Simulation summary

When Li₂B₂Se₅ in Cmcm, orthorhombic is calculated with PBE, the bulk modulus is 15 GPa.